Simulation summary

Task: estimate the r²SCAN+rVV10 result for chalcopyrite LiAlTe2.
Answer: calculated density 4.05 g cm⁻³, energy relative to the most stable decomposition products -56 meV/atom and atomization energy per atom 3.42 eV per atom

Q: What does DFT-r2SCAN give for W2IrN (space group P-6m2, hexagonal)?
A: The calculated density is 18.98 g cm⁻³, the energy relative to the most stable decomposition products is 40 meV/atom, the atomization energy per atom is 7.31 eV per atom and the D(EF) is 0.45 per eV per atom.

Task: estimate the DFT-r2SCAN result for CuGeAsSe (space group R3m, rhombohedral).
Answer: calculated density 5.52 g cm⁻³, energy relative to the most stable decomposition products -4 meV/atom and D(EF) 0.12 per eV per atom

Q: What does r²SCAN+rVV10 give for CsSn2I5 (space group Cmmm, orthorhombic)?
A: The calculated density is 4.69 g cm⁻³, the energy relative to the most stable decomposition products is 43 meV/atom and the atomization energy per atom is 2.67 eV per atom.

Q: What does r²SCAN+rVV10 give for alpha-MgAgSb?
A: The calculated density is 6.36 g cm⁻³, the energy relative to the most stable decomposition products is 18 meV/atom and the atomization energy per atom is 2.85 eV per atom.

Q: What does DFT-r2SCAN give for DyNbO4 (space group I41/a)?
A: The calculated density is 7.17 g cm⁻³ and the energy relative to the most stable decomposition products is -111 meV/atom.

Task: estimate the DFT-r2SCAN result for ScNb13N (space group P4/mmm, tetragonal).
Answer: calculated density 8.08 g cm⁻³, energy relative to the most stable decomposition products 58 meV/atom, atomization energy per atom 6.39 eV per atom and D(EF) 1.28 per eV per atom

Task: estimate the DFT-r2SCAN result for Ba2ReH7 (space group Fmm2, orthorhombic).
Answer: calculated density 5.38 g cm⁻³, energy relative to the most stable decomposition products -41 meV/atom and atomization energy per atom 3.29 eV per atom

Task: estimate the r²SCAN+rVV10 result for La4Se4I (space group I4/m).
Answer: calculated density 5.76 g cm⁻³, energy relative to the most stable decomposition products 84 meV/atom, atomization energy per atom 5.37 eV per atom and D(EF) 0.42 per eV per atom

Q: What does DFT-r2SCAN give for Pd16Se7 (space group I-43m, cubic)?
A: The calculated density is 9.45 g cm⁻³, the energy relative to the most stable decomposition products is 22 meV/atom, the atomization energy per atom is 3.86 eV per atom and the D(EF) is 0.69 per eV per atom.

Q: What does DFT-r2SCAN give for Co2BeB2 (space group P4/mbm, tetragonal)?
A: The calculated density is 6.41 g cm⁻³, the energy relative to the most stable decomposition products is 9 meV/atom, the atomization energy per atom is 5.38 eV per atom and the D(EF) is 0.29 per eV per atom.

Q: What does r²SCAN+rVV10 give for LiBiSiS4 (space group P4/nbm, tetragonal)?
A: The calculated density is 3.98 g cm⁻³, the energy relative to the most stable decomposition products is 52 meV/atom and the atomization energy per atom is 3.83 eV per atom.

Task: estimate the r²SCAN+rVV10 result for InSbSeS2 (space group Pnma).
Answer: calculated density 5.09 g cm⁻³, energy relative to the most stable decomposition products 0 meV/atom and atomization energy per atom 3.38 eV per atom

Q: What does r²SCAN+U give for Cu2CoO2(BO3) (space group P21/c, monoclinic)?
A: The calculated density is 5.54 g cm⁻³ and the energy relative to the most stable decomposition products is 38 meV/atom.

Q: What does DFT-r2SCAN give for Cu9Be4AuSi4B2S20 (space group I-4, tetragonal)?
A: The calculated density is 4.04 g cm⁻³, the energy relative to the most stable decomposition products is 44 meV/atom and the atomization energy per atom is 4.22 eV per atom.

Task: estimate the DFT-r2SCAN result for AgScSe2 (space group R3m, rhombohedral).
Answer: calculated density 5.42 g cm⁻³, energy relative to the most stable decomposition products 8 meV/atom and atomization energy per atom 4.26 eV per atom
In experiments on AgScSe2 (orthorhombic, AgErSe2 type, P212121), the density is 5.33 g/cm³ (X-ray density).